{"formula": "a 5-layer stack of InSe in AbbA BccB AbbA BccB CaaC stacking", "case": "sites lettered from the bottom, anions in capitals", "xc": "LDA", "remark": "not checked against measurements", "site-averaged electrostatic potential difference φ_2 − φ_1 (layers indexed bottom to top) [mV]": 4.3, "site-averaged electrostatic potential difference φ_3 − φ_2 (layers indexed bottom to top) [mV]": 23.2, "site-averaged electrostatic potential difference φ_4 − φ_3 (layers indexed bottom to top) [mV]": -16.6, "site-averaged electrostatic potential difference φ_5 − φ_4 (layers indexed bottom to top) [mV]": -34.5}
{"formula": "5L MoSe₂ (AbA BcB AbA BcB CaC)", "case": "stacking order: bottom → top, anions: uppercase", "xc": "HSE06 on r2SCAN+rVV10 geometries", "remark": "not checked against measurements", "site-averaged electrostatic potential difference φ_2 − φ_1 (layers indexed bottom to top) [mV]": -36.9, "site-averaged electrostatic potential difference φ_3 − φ_2 (layers indexed bottom to top) [mV]": 45.1, "site-averaged electrostatic potential difference φ_4 − φ_3 (layers indexed bottom to top) [mV]": -46.8, "site-averaged electrostatic potential difference φ_5 − φ_4 (layers indexed bottom to top) [mV]": -54.5}
{"formula": "6-layer WS₂ slab in AbA CaC AbA BcB CaC AbA registry", "case": "stacking order: bottom → top, anions: uppercase", "xc": "HSE06 on r2SCAN+rVV10 geometries", "remark": "not checked against measurements", "site-averaged electrostatic potential difference φ_2 − φ_1 (layers indexed bottom to top) [mV]": 54.0, "site-averaged electrostatic potential difference φ_3 − φ_2 (layers indexed bottom to top) [mV]": -48.9, "site-averaged electrostatic potential difference φ_4 − φ_3 (layers indexed bottom to top) [mV]": -49.6, "site-averaged electrostatic potential difference φ_5 − φ_4 (layers indexed bottom to top) [mV]": -49.7, "site-averaged electrostatic potential difference φ_6 − φ_5 (layers indexed bottom to top) [mV]": -54.3}
{"formula": "6-layer stack of BN in Ab Bc Ca Bc Ca Bc stacking", "case": "stacking order: bottom → top, anions: uppercase", "xc": "rev-vdW-DF2", "remark": "not checked against measurements", "site-averaged electrostatic potential difference φ_2 − φ_1 (layers indexed bottom to top) [mV]": 163.0, "site-averaged electrostatic potential difference φ_3 − φ_2 (layers indexed bottom to top) [mV]": 137.3, "site-averaged electrostatic potential difference φ_4 − φ_3 (layers indexed bottom to top) [mV]": -130.7, "site-averaged electrostatic potential difference φ_5 − φ_4 (layers indexed bottom to top) [mV]": 128.7, "site-averaged electrostatic potential difference φ_6 − φ_5 (layers indexed bottom to top) [mV]": -157.1}
{"formula": "a 5-layer stack of H-MoTe2 in AbA BcB AbA CaC AbA stacking", "case": "sites lettered from the bottom, anions in capitals", "xc": "rev-vdW-DF2 with spin-orbit coupling", "remark": "not checked against measurements", "site-averaged electrostatic potential difference φ_2 − φ_1 (layers indexed bottom to top) [mV]": -44.8, "site-averaged electrostatic potential difference φ_3 − φ_2 (layers indexed bottom to top) [mV]": 54.7, "site-averaged electrostatic potential difference φ_4 − φ_3 (layers indexed bottom to top) [mV]": 56.1, "site-averaged electrostatic potential difference φ_5 − φ_4 (layers indexed bottom to top) [mV]": -62.2}